Calculated properties

B2 YbAg | r2SCAN+rVV10 | enthalpy of formation: -0.3 eV per atom
Ba<sub>2</sub>YPO<sub>6</sub> (space group Fm-3m) | r2SCAN+rVV10 | static dielectric constant ε<sub>0</sub>: 18
Lu3Ni3Pb2 (space group Cmcm), wavelength: 633, thickness: 10 | r2SCAN+rVV10, from the optical spectrum | Drude plasma frequency: 4.29 eV
YCuS<sub>2</sub> (space group P2<sub>1</sub>/c) | r2SCAN, of the electrons alone, at long wavelengths | Δn: 0.118 | index of refraction (n): 2.911